Calculated properties

Crystal & Symmetry & Functional & Remark & Enthalpy of mixing ΔH$_{mix}$ with respect to pure Fm$\bar{3}$m nickel and Fm$\bar{3}$m platinum [meV per atom] \\
\hline
L10 PtNi & P4/mmm & MEAM (force field) & doubtful: the cell and its end members may not have kept one structure & -156.2 \\
Cu3Au-type PtNi$_{3}$ & - & LDA & doubtful: it includes the strain energy of another functional's geometry & -55.50 \\